HfW3C2 (P63/mmc); SevenNet-0 (machine-learned potential); average volume per atom: 13.8 Å³ per atom
Sb2O5 (P2_1/c), -0.8% biaxial strain in the (100) plane; r2SCAN (remark: doubtful); harmonic average of the effective mass of holes over crystal directions: 1.261 m_0